DFT results

- disordered RuO2 layer on Ru(0001), with 3.8 OH per nm² (a model of ruthenium's native oxide) versus methylated amorphous SiO2 (a model of SiOCH), with 2.8 Si-CH3 and 1.4 OH per nm², initial uptake of tricarbonyl(trimethylenemethane)ruthenium after the inhibitor bis(dimethylamino)dimethylsilane (100 Pa; a full layer wherever it stays), precursor at 10 Pa: transition-state theory on optB88-vdW//r²SCAN+rVV10 (no better than guessing on published processes) (remark: r2SCAN+rVV10 missed its lab check on sticking probabilities; first steps on ideal surfaces, not a film's selectivity; one patch of a glass that a learned potential made; the limits are for a further step that takes 1 s or no time; the slab may have a lower form; this approach missed its lab check on selectivity; uptake on SiOCH may be too high; uptake on oxidised Ru is rough) lower limit of log10 of the uptake rate on oxidised Ru over that on SiOCH (150 °C) -3.6, lower limit of log10 of the uptake rate on oxidised Ru over that on SiOCH (250 °C) -3.1, lower limit of log10 of the uptake rate on oxidised Ru over that on SiOCH (350 °C) -2.7, upper limit of log10 of the uptake rate on oxidised Ru over that on SiOCH (150 °C) 2.5, upper limit of log10 of the uptake rate on oxidised Ru over that on SiOCH (250 °C) 1.9, upper limit of log10 of the uptake rate on oxidised Ru over that on SiOCH (350 °C) 1.5